The reaction [C2F3O2]* + HfCl4 → Cl* + [C2F3O2]HfCl3* at a full inhibitor layer of CF3COOH (bound by CF3COOH → C2O2F3* + ½ H2; 6.3 per nm²), less one molecule per cell, on pristine Ru(0001) (A = 1.57 nm² per cell) was studied in rev-vdW-DF2//r2SCAN+rVV10 (remark: not checked against measurements), where its ΔE_rxn (separated reactants → adsorbed products) equals -0.57 eV.
Within rev-vdW-DF2, BF* → B* + F* on Mo(321) (remark: not checked against measurements) is found to have a reaction energy at infinite separation of the adsorbed species of -0.46 eV.
The reaction O-H* + SiMe2(nBu)(NMe2) → O-SiMe2(nBu)* + HNMe2 (SiMe2(nBu)(NMe2) = butyl(dimethylamino)dimethylsilane) on SiOCH model surface of methylated a-SiO2 (2.8 Si-CH3/nm², 1.4 OH/nm²) (A = 1.45 nm² per cell) was studied in HSE06-D3(BJ)//r2SCAN+rVV10 (remark: not checked against measurements; one patch of a glass that a learned potential made; the slab may have a lower form), where its ΔE_rxn (separated reactants → adsorbed products) equals -1.71 eV, its reaction energy from the separated reactants to the separated products equals -1.41 eV and its by-product desorption energy equals 0.30 eV.
the reaction Ir(EtCp)(chd)* + O* → Ir(EtCp)* + cyclo[CH(O)CHCH2CH2CHCH]* on Ir(111) (chd: 1,3-cyclohexadiene) was studied in rev-vdW-DF2 (remark: this method puts whole depositions too far uphill), where its reaction energy at infinite separation of the adsorbed species equals -2.53 eV.